First-principles data

PBE run on CdZnS2 in P63mc finished: mean atomic volume = 23.1 Å3/atom